Computed values

metathesis reaction RuHF4 + SiH4 → RuH2F3 + SiH3F in the gas phase / transition-state theory with Eckart tunneling on PW6B95-D3(BJ)//ωB97X-D3(BJ) (remark: not checked against measurements; needs a change of spin, so may be far slower) / log₁₀ of the high-pressure limiting rate coefficient in cm³ molecule⁻¹ s⁻¹ for the quartet channel at 100 °C -18.4 / log₁₀ of the high-pressure limiting rate coefficient in cm³ molecule⁻¹ s⁻¹ for the quartet channel at 200 °C -17.2 / log₁₀ of the high-pressure limiting rate coefficient in cm³ molecule⁻¹ s⁻¹ for the quartet channel at 300 °C -16.4 / log₁₀ of the high-pressure limiting rate coefficient in cm³ molecule⁻¹ s⁻¹ for the quartet channel at 400 °C -15.8
gas-phase protolysis TaH3Cp2 + CH3C(O)OH → TaH3(CH3C(O)O)Cp + CpH / transition-state theory with Eckart tunneling on PW6B95-D3(BJ)//ωB97X-D3(BJ) (remark: the same calculation in ωB97M-V missed its lab check on rates; part of the path wasn't followed, so the barrier may be higher) / log10(k_∞/cm³ molecule⁻¹ s⁻¹) at 100 °C -35.5 / log10(k_∞/cm³ molecule⁻¹ s⁻¹) at 200 °C -31.2 / log10(k_∞/cm³ molecule⁻¹ s⁻¹) at 300 °C -28.2 / log10(k_∞/cm³ molecule⁻¹ s⁻¹) at 400 °C -26.1
insertion reaction SiH2Cl2 + GeH2 → GeH2ClSiH2Cl in the gas phase / transition-state theory with Eckart tunneling on CCSD(T)//ωB97X-D3(BJ) (remark: the same calculation in ωB97M-V missed its lab check on rates; may be far slower at low pressure; its basis overbinds saddles with such heavy atoms, so the barrier is probably too low) / log10(k_∞/cm³ molecule⁻¹ s⁻¹) at 100 °C -15.6 / log10(k_∞/cm³ molecule⁻¹ s⁻¹) at 200 °C -15.2 / log10(k_∞/cm³ molecule⁻¹ s⁻¹) at 300 °C -14.9 / log10(k_∞/cm³ molecule⁻¹ s⁻¹) at 400 °C -14.6
the gas-phase silylation Nb(CH3)3Cl2 + Si2H6 → Nb(SiH3)(CH3)2Cl2 + SiH3CH3 / transition-state theory with Eckart tunneling on PW6B95-D3(BJ)//ωB97X-D3(BJ) (remark: not checked against measurements) / log10(k_∞/cm³ molecule⁻¹ s⁻¹) at 100 °C -31.4 / log10(k_∞/cm³ molecule⁻¹ s⁻¹) at 200 °C -28.2 / log10(k_∞/cm³ molecule⁻¹ s⁻¹) at 300 °C -26.1 / log10(k_∞/cm³ molecule⁻¹ s⁻¹) at 400 °C -24.6
gas-phase insertion Pt(CH3)3Cp + SiHCl → Pt(SiHClCH3)(CH3)2Cp / transition-state theory with Eckart tunneling on PW6B95-D3(BJ)//ωB97X-D3(BJ) (remark: the same calculation in ωB97M-V missed its lab check on rates; may be far slower at low pressure; another path may be far faster) / log10(k_∞/cm³ molecule⁻¹ s⁻¹) at 100 °C -17.0 / log10(k_∞/cm³ molecule⁻¹ s⁻¹) at 200 °C -16.7 / log10(k_∞/cm³ molecule⁻¹ s⁻¹) at 300 °C -16.6 / log10(k_∞/cm³ molecule⁻¹ s⁻¹) at 400 °C -16.4
the gas-phase protolysis Si(OCH3)4 + PH3 → CH3OSi(OCH3)(PH2)OCH3 + CH3OH / transition-state theory with Eckart tunneling on PBE0-D3(BJ)//ωB97X-D3(BJ) (remark: the same calculation in ωB97M-V missed its lab check on rates) / log10(k_∞/cm³ molecule⁻¹ s⁻¹) at 100 °C -41.4 / log10(k_∞/cm³ molecule⁻¹ s⁻¹) at 200 °C -35.5 / log10(k_∞/cm³ molecule⁻¹ s⁻¹) at 300 °C -31.6 / log10(k_∞/cm³ molecule⁻¹ s⁻¹) at 400 °C -28.8
homogeneous gas-phase protolytic reaction between Mo(NH2)2F4 and NH3 producing Mo(NH2)3F3 and HF / transition-state theory with Eckart tunneling on CCSD(T)//ωB97X-D3(BJ) (remark: the same calculation in ωB97M-V missed its lab check on rates; its basis overbinds saddles with such heavy atoms, so the barrier is probably too low) / log10(k_∞/cm³ molecule⁻¹ s⁻¹) at 100 °C -21.4 / log10(k_∞/cm³ molecule⁻¹ s⁻¹) at 200 °C -19.8 / log10(k_∞/cm³ molecule⁻¹ s⁻¹) at 300 °C -18.7 / log10(k_∞/cm³ molecule⁻¹ s⁻¹) at 400 °C -18.0
homogeneous gas-phase protolytic reaction between ReCl5 and H2O2 producing Re(OOH)Cl4 and HCl / transition-state theory with Eckart tunneling on CCSD(T)//ωB97X-D3(BJ) (remark: the same calculation in ωB97M-V missed its lab check on rates; strong spin-orbit coupling is left out; its basis overbinds saddles with such heavy atoms, so the barrier is probably too low) / log10(k_∞/cm³ molecule⁻¹ s⁻¹) at 100 °C -16.2 / log10(k_∞/cm³ molecule⁻¹ s⁻¹) at 200 °C -15.8 / log10(k_∞/cm³ molecule⁻¹ s⁻¹) at 300 °C -15.5 / log10(k_∞/cm³ molecule⁻¹ s⁻¹) at 400 °C -15.2
gas-phase reaction of (η5-C5H5)In with HCl to form InCl and C5H6 / transition-state theory with Eckart tunneling on CCSD(T)//ωB97X-D3(BJ) (remark: the same calculation in ωB97M-V missed its lab check on rates; its basis overbinds saddles with such heavy atoms, so the barrier is probably too low) / log10(k_∞/cm³ molecule⁻¹ s⁻¹) at 100 °C -19.6 / log10(k_∞/cm³ molecule⁻¹ s⁻¹) at 200 °C -18.2 / log10(k_∞/cm³ molecule⁻¹ s⁻¹) at 300 °C -17.2 / log10(k_∞/cm³ molecule⁻¹ s⁻¹) at 400 °C -16.5
insertion reaction HfF4 + SiHCl → Hf(SiHClF)F3 in the gas phase / transition-state theory with Eckart tunneling on CCSD(T)//ωB97X-D3(BJ) (remark: the same calculation in ωB97M-V missed its lab check on rates; in ωB97M-V at 300 °C it's limited by collisions, so only an upper bound; overstated, as the saddle lies below the reactants; may be far slower at low pressure; its basis overbinds saddles with such heavy atoms, so the barrier is probably too low) / log10(k_∞/cm³ molecule⁻¹ s⁻¹) at 100 °C -9.5 / log10(k_∞/cm³ molecule⁻¹ s⁻¹) at 200 °C -9.5 / log10(k_∞/cm³ molecule⁻¹ s⁻¹) at 300 °C -9.4 / log10(k_∞/cm³ molecule⁻¹ s⁻¹) at 400 °C -9.5
homogeneous gas-phase protolytic reaction between MoCl4 and PH3 producing Mo(PH2)Cl3 and HCl / transition-state theory with Eckart tunneling on CCSD(T)//ωB97X-D3(BJ) (remark: the same calculation in ωB97M-V missed its lab check on rates; its basis overbinds saddles with such heavy atoms, so the barrier is probably too low) / log10(k_∞/cm³ molecule⁻¹ s⁻¹) at 100 °C -26.1 / log10(k_∞/cm³ molecule⁻¹ s⁻¹) at 200 °C -23.3 / log10(k_∞/cm³ molecule⁻¹ s⁻¹) at 300 °C -21.5 / log10(k_∞/cm³ molecule⁻¹ s⁻¹) at 400 °C -20.1
gas-phase oxidative addition WCp2 + NH3 → WH(NH2)Cp2 / transition-state theory with Eckart tunneling on PBE0-D3(BJ)//ωB97X-D3(BJ) (remark: the same calculation in ωB97M-V missed its lab check on rates; needs a change of spin, so may be far slower; another path, which needs no crossing of spins, may set the rate; may be far slower at low pressure; strong spin-orbit coupling is left out) / base-10 logarithm of the bimolecular rate constant in cm³ molecule⁻¹ s⁻¹ for the singlet path at 100 °C in the high-pressure limit -17.7 / base-10 logarithm of the bimolecular rate constant in cm³ molecule⁻¹ s⁻¹ for the singlet path at 200 °C in the high-pressure limit -16.9 / base-10 logarithm of the bimolecular rate constant in cm³ molecule⁻¹ s⁻¹ for the singlet path at 300 °C in the high-pressure limit -16.3 / base-10 logarithm of the bimolecular rate constant in cm³ molecule⁻¹ s⁻¹ for the singlet path at 400 °C in the high-pressure limit -15.8
the gas-phase protolysis TaCl4I + HI → TaCl3I2 + HCl / transition-state theory with Eckart tunneling on CCSD(T)//ωB97X-D3(BJ) (remark: the same calculation in ωB97M-V missed its lab check on rates; its basis overbinds saddles with such heavy atoms, so the barrier is probably too low) / log10(k_∞/cm³ molecule⁻¹ s⁻¹) at 100 °C -17.2 / log10(k_∞/cm³ molecule⁻¹ s⁻¹) at 200 °C -16.5 / log10(k_∞/cm³ molecule⁻¹ s⁻¹) at 300 °C -15.9 / log10(k_∞/cm³ molecule⁻¹ s⁻¹) at 400 °C -15.5
metathesis reaction WOF4 + Ga(CH3)3 → WO(CH3)F3 + Ga(CH3)2F in the gas phase / transition-state theory with Eckart tunneling on PBE0-D3(BJ)//ωB97X-D3(BJ) (remark: not checked against measurements; a lower saddle may exist) / log10(k_∞/cm³ molecule⁻¹ s⁻¹) at 100 °C -17.7 / log10(k_∞/cm³ molecule⁻¹ s⁻¹) at 200 °C -17.1 / log10(k_∞/cm³ molecule⁻¹ s⁻¹) at 300 °C -16.7 / log10(k_∞/cm³ molecule⁻¹ s⁻¹) at 400 °C -16.4
metathesis reaction Ti(CH3)Cl3 + SiH2I2 → TiCl3I + SiH2ICH3 in the gas phase / transition-state theory with Eckart tunneling on PW6B95-D3(BJ)//ωB97X-D3(BJ) (remark: not checked against measurements) / log10(k_∞/cm³ molecule⁻¹ s⁻¹) at 100 °C -28.7 / log10(k_∞/cm³ molecule⁻¹ s⁻¹) at 200 °C -26.1 / log10(k_∞/cm³ molecule⁻¹ s⁻¹) at 300 °C -24.5 / log10(k_∞/cm³ molecule⁻¹ s⁻¹) at 400 °C -23.3
homogeneous gas-phase protolytic reaction between AlHCl2 and H2 producing AlH2Cl and HCl / transition-state theory with Eckart tunneling on r2SCAN-D4//ωB97X-D3(BJ) (remark: the same calculation in ωB97M-V missed its lab check on rates) / log10(k_∞/cm³ molecule⁻¹ s⁻¹) at 100 °C -30.0 / log10(k_∞/cm³ molecule⁻¹ s⁻¹) at 200 °C -25.9 / log10(k_∞/cm³ molecule⁻¹ s⁻¹) at 300 °C -23.3 / log10(k_∞/cm³ molecule⁻¹ s⁻¹) at 400 °C -21.5